Computed values

formula	space group	system	functional	energy in PBE above the lower structure in its try's report [meV per atom]
anti-CdI2-type dititanium oxide	P-3m1, No. 164	compare: structure	PBE against the same structure	17
FeSi-type PtGa	-	compare: structure	PBE against the same structure	21
β-thorium tetrachloride	-	compare: structure	PBE against the same structure	9
δ-tantalum nitride	-	compare: structure	PBE against the same structure	336